At the hybrid DFT (HSE06) level, Sn at the P position (Sn_P) in InAl3P4 (P-43m, cubic) (ordered phase of the alloy) (remark: not checked against measurements) shows a zero-phonon line (ZPL) for electron capture at q = 0 of 1.34 eV, a relaxation energy for electron capture in charge state 0 of 0.34 eV, a mean phonon energy ħω for electron capture at q = 0 of 29 meV, a lower bound on the electron–phonon coupling strength (Huang–Rhys S) for electron capture at defect charge 0 of 11.5, a classical electron capture barrier ΔE_b (initial charge 0) of 0.74 eV and a PL band maximum ħω_max for radiative capture of a CBM electron in charge state 0 of 1.00 eV.

At the DD-RSH-CAM level, Cu at the La position (Cu_La) in hexagonal La2O3 (P-3m1, trigonal) (remark: this method missed its lab check on levels) shows an E_ZPL (hole capture, initial charge -2) of 4.07 eV, a relaxation energy for hole capture in charge state -2 of 1.66 eV, a mean phonon energy ħω for hole capture at q = -2 of 39 meV, a HR factor S, lower limit (h⁺ capture, charge state -2) of 42.6, a ΔE_b (classical, nonradiative hole capture, q = -2) of 0.88 eV and a vertical emission energy for radiative hole capture by the -2 state of 2.41 eV.